First-principles data

α-Zr (P63/mmc), (0001) surface, slab: large by RPBE -> RPBE-calculated hydrogen adsorption energy ΔE_H* -0.966 eV
monoclinic K$_{2}$TeBr$_{2}$Cl$_{4}$ (#14) by DFT-HSE06 -> computed E$_{g}$ 3.02 eV